First-principles data

| Compound | Space group | Theory | Result |
|---|---|---|---|
| monoclinic La3Y2Ta2O12 | Cm, no. 8 | r²SCAN | mean nearest-neighbour (NN) distance of lanthanum for a coordination number of 6 2.455 Å; mean nearest-neighbour (NN) distance of yttrium for a coordination number of 6 2.352 Å |
| LaY3GePTe2 | Pm | r²SCAN | mean nearest-neighbour (NN) distance of lanthanum for a coordination number of 6 3.105 Å; mean nearest-neighbour (NN) distance of yttrium for a coordination number of 6 3.027 Å |
| triclinic La2YScO6 | P1, no. 1 | HSE | mean nearest-neighbour (NN) distance of lanthanum for a coordination number of 6 2.416 Å |
| La7YSe12 | C2 | HSE | mean nearest-neighbour (NN) distance of lanthanum for a coordination number of 6 3.016 Å; mean nearest-neighbour (NN) distance of yttrium for a coordination number of 6 2.891 Å |